Calculated properties

B3LYP-D4/C-PCM with 12 explicit outer waters run on [Co(NH3)2(OH)(H2O)3]⁺(aq), octahedral, quartet finished: mean bond length from Co to ammonia = 2.158 Å, mean bond length from Co to hydroxide = 2.068 Å, mean bond length from Co to water = 2.196 Å, number of hydrogen bonds donated to the outer waters = 6, number of hydrogen bonds accepted from the outer waters = 4
PBEsol ΔSCF on r2SCAN+rVV10 geometries run on clean monoclinic ZrO2(-111) surface, Cl atom (bonded to 2 Zr of the surface) of reacted SiH2Cl2 (split into ClH2Si (on O and Zr) and Cl (on Zr)), coverage 0.75 per nm² (remark: its lab check passed, but had no case like this; other products may be lower) finished: core-level Cl 2p3/2 binding energy (from the vacuum level of the adsorbate-free surface, calibrated to one measured line) = 203.38 eV
rev-vdW-DF2 run on side-chain bond scission in cyclo[C(C(CH2)(CH3))CHCHC(CH2)CHCH]* to form cyclo[C(C(CH)(CH3))CHCHC(CH2)CHCH]* and H* on Ru(0001) (remark: not checked against measurements) finished: reaction energy (each species adsorbed separately) = -0.22 eV
PBEsol ΔSCF on r2SCAN+rVV10 geometries run on bare Mo(110), N atom (bonded to 2 C and Hf) of intact adsorbed Hf(NMe2)4, coverage 0.89 per nm² (remark: its lab check passed, but had no case like this; the hole is probably overscreened in this small cell; a charge-transfer final state, so the main line may lie higher) finished: core-level N 1s binding energy (from the Fermi level, calibrated to one measured line) = 398.43 eV
r2SCAN ΔSCF on r2SCAN+rVV10 geometries run on hydroxyl-covered monoclinic HfO2(-111) with OH densities of 2.3 nm⁻² (terminal) and 2.3 nm⁻² (bridging), C atom (in C6H16HfN2; bonded to 3 H and N; C-N 1.45 Å) of the adsorbed product of the step O-H* + O-Hf(NEtMe)3* → (O)2Hf(NEtMe)2* + HNEtMe (earlier: Hf(NEtMe)4 binds at O-H and loses NEtMe as HNEtMe), coverage 0.76 per nm² (remark: its lab check passed, but had no case like this; the product may have lower forms) finished: core-level C 1s binding energy (from the vacuum level of the adsorbate-free surface, calibrated to one measured line) = 290.59 eV
LAK with a full core hole on r2SCAN geometries run on amorphous In-Ga-Zn oxide (In:Ga:Zn = 5:1:3), O atom (neighbours Zn at 2.02 Å (which has 4 O), Zn at 2.04 Å (4 O), In at 2.18 Å (5 O), In at 2.21 Å (6 O)), defect-free, quenched sample 3, 1 eV broadening, energy scale calibrated to ZnO's measured peak (remark: such values missed their lab check; a learned potential made the glass) finished: peak energy of the O K-edge absorption (5th of 5 peaks) = 547.1 eV
r2SCAN+rVV10 run on bare W(110), reaction SiMe3Cl → C3H8ClSi* + H* (by C-H scission; SiMe3Cl = chlorotrimethylsilane), 1.13 nm² cell (remark: not checked against measurements) finished: reaction energy (from the separated reactants to the adsorbed products) = -1.80 eV
HSE06 on r2SCAN geometries run on amorphous oxide with a metal composition of In:Ga:Zn = 4:1:1, O atom (bonded to 3 In and 1 Zn; 2.78 Å from the defect) at an O vacancy (charge 0; the missing O was bonded to 3 In and 1 Zn; nearest metals In at 1.9 Å, In at 2.0 Å, In at 2.4 Å, Zn at 2.7 Å and Ga at 3.6 Å) (remark: such values missed their lab check; a learned potential made the glass; it may ionize in a larger cell) finished: quadrupole coupling C_Q of ¹⁷O = -3.81 MHz
r2SCAN-D4//PBE0-D3(BJ) run on gas-phase reaction NiCl2(tmeda) → NiCl(tmeda) + Cl, tmeda: tetramethylethylenediamine finished: bond dissociation enthalpy at 298 K = 370.9 kJ/mol
DD-PBE0 on r2SCAN+rVV10 geometries run on SrTiO3/LaAlO3 superlattice (perovskite structure, (001) orientation), 1 and 1 cation planes in turn, stress-free, space group P4bm (remark: not checked against measurements) finished: calculated band gap = 3.63 eV
r2SCAN on r2SCAN+rVV10 geometries run on bare Si(100), with buckled dimers (p(2×2)), surface Si atom (bonded to Si, and to 2 F and N of the adsorbate; 0.1 Å above the adsorbate-free surface's top heavy atom) beside reacted NF3 (split into N (on Si) and 3 × F (on Si)), coverage 0.85 per nm² (remark: other products may be lower) finished: Bader charge of Si (ground state) = 2.24 e, Bader charge of Si (with the core hole, counting its charge) = 2.06 e
DFT-r2SCAN run on hexagonal titanium (space group P63/mmc), F trapped at a vacancy, F next to 5 Ti (remark: rough, from a coarse k-mesh) finished: relaxation volume = 0.3 Å³
r2SCAN + harmonic transition-state theory run on cubic IrAl (space group Pm-3m), diffusion of interstitial O, under 1 bar of O2, as if the solution stayed dilute and no compound formed (remark: not checked against measurements; the real crystal is probably full of vacancies, unlike this ideal one) finished: log10 of the permeability in atoms/(m s) (100 °C) = -0.1, log10 of the permeability in atoms/(m s) (400 °C) = 7.8, log10 of the permeability in atoms/(m s) (800 °C) = 11.6
G0W0 from r2SCAN + r2SCAN relaxation energies run on CuAu-ordered GaAlAs2 (space group P-4m2), Zr on Al's site, an ordered alloy (remark: less sure for a partly filled d or f shell; not converged with the cell's size; not checked against measurements) finished: transition level above valence band (+1/0) = 1.41 eV
r2SCAN with a full core hole run on amorphous InGaZnO4 of low density (5.53 g/cm³), O atom (neighbours Zn at 1.86 Å (which has 3 O), In at 2.03 Å (4 O), In at 2.19 Å (6 O); 2.82 Å from the defect) at an O vacancy (charge +2; the missing O was bonded to 2 In and 1 Ga; nearest metals In at 2.4 Å, In at 2.5 Å, Ga at 2.9 Å, Ga at 3.0 Å and Zn at 3.1 Å), 1 eV broadening, energy scale calibrated to ZnO's measured peak (remark: such values missed their lab check; a learned potential made the glass) finished: onset of the O K-edge absorption (where the cross-section reaches 0.25 Mb) = 530.48 eV, centroid of the O K-edge absorption (over 528 to 548 eV) = 538.27 eV, peak energy of the O K-edge absorption (1st of 3 peaks) = 530.9 eV, peak energy of the O K-edge absorption (2nd of 3 peaks) = 534.6 eV, peak energy of the O K-edge absorption (3rd of 3 peaks) = 544.1 eV
HSE06+rVV10 on r2SCAN+rVV10 geometries run on Ru adatom on suspended single-layer 1H-MoS2 with a single Re_Mo substitution, where it lands, in a periodic sheet of 81 atoms finished: highest filled level relative to the vacuum (on the atom's side) = -5.26 eV, lowest empty level relative to the vacuum (on the atom's side) = -4.24 eV
ωB97M-V//ωB97X-D3(BJ) run on gas-phase dissociative ionization e⁻ + MoO2(NMe2) → MoO(NMe2)⁺ + O + 2 e⁻ (remark: not checked against measurements; unsure, as CCSD(T) disagrees) finished: thermochemical threshold energy at 0 K = 13.62 eV
LAK on r2SCAN geometries run on amorphous Ga-Zn oxide (Ga:Zn = 1:1), Zn atom (neighbours O at 1.93, 1.97 and 1.99 Å; H at 1.80 Å; nearest metal Zn at 2.98 Å; 1.8 Å from the defect) at an O vacancy holding two H (charge +1; as two H on metals; the missing O was bonded to 2 Ga and 1 Zn; nearest metals Ga at 2.0 Å, Zn at 2.0 Å, Ga at 2.4 Å, Zn at 3.1 Å and Ga at 3.2 Å) (remark: a learned potential made the glass; the structure isn't a minimum in HSE06; this form is never the stable one in HSE06) finished: net s spin on the atom (in its PAW sphere) = 0.027 electrons, net p spin on the atom (in its PAW sphere) = 0.034 electrons, net d spin on the atom (in its PAW sphere) = 0.021 electrons
PBEsol + Boltzmann transport with a constant mean free path run on cubic Ni2ZrSn (space group Fm-3m), r2SCAN structure (remark: the same calculation in r2SCAN missed its lab check) finished: ordinary weak-field Hall coefficient at 295 K (negative if electron-like) = 3.19 ×10⁻¹⁰ m³/C
rev-vdW-DF2 run on amorphous SiO2 surface carrying 4.1 × 10¹⁴ OH/cm², band of the O-C stretch of CH3 bonded to O (mixed with the bend of OH bonded to Si; skeletal bend at Si bonded to C and three O; 2 modes per cell) at the reacting site after the step O-H* + Si(nPr)(OMe)3 → O-Si(nPr)(OMe)2* + MeOH, 1.5 nm² cell (remark: one small patch, and a learned potential made the glass; the product may have lower forms) finished: mean length of the stretching bonds = 1.444 Å
ωB97M-V//ωB97X-D3(BJ) run on the gas-phase dissociation AlCl2(NH2)⁻ → AlCl(NH2)⁻ + Cl (remark: not checked against measurements) finished: dissociation energy at 0 K = 3.89 eV
ωB97M-V//ωB97X-D3(BJ) run on gas-phase dissociative ionization e⁻ + InMe2(StBu) → InMe2⁺ + StBu + 2 e⁻ (remark: not checked against measurements) finished: thermochemical threshold energy at 0 K = 9.04 eV
PBEsol on HSE06 geometries run on wurtzite GaN (space group P63mc), vacancy of Ga next to a vacancy of N, charge -1, spin 1/2, about C1 symmetry, nucleus: Ga with 4 N at 1.92 to 1.96 Å, 1.92 Å from the atom with the most spin, the higher in isotropic coupling's size of 2 such (remark: the isotropic part lacks core polarization) finished: isotropic ⁶⁹Ga hyperfine coupling a = -75.9 MHz, axial ⁶⁹Ga hyperfine coupling b (A∥ = a + 2b) = 0.96 MHz
CCSD(T)//ωB97X-D3(BJ) run on gaseous VOCl, name: chlorooxovanadium (remark: not checked against measurements) finished: vertical ionization energy = 9.20 eV, adiabatic ionization energy = 8.66 eV, vertical electron affinity = 1.60 eV, adiabatic electron affinity = 1.75 eV, anion vertical detachment energy = 1.81 eV